First-principles data

the junction between In0.4375Al0.5625Sb and In0.5625Al0.4375As0.3125Sb0.6875 (substrate: In0.4375Al0.5625Sb(001)) was studied in HSE06 + spin-orbit coupling, where its band offset CBM(In0.5625Al0.4375As0.3125Sb0.6875) − CBM(In0.4375Al0.5625Sb) equals -0.461 eV, its band offset VBM(In0.4375Al0.5625Sb) − VBM(In0.5625Al0.4375As0.3125Sb0.6875) equals -0.011 eV, its computed energy gap of In0.4375Al0.5625Sb equals 1.117 eV and its computed energy gap of In0.5625Al0.4375As0.3125Sb0.6875 equals 0.645 eV.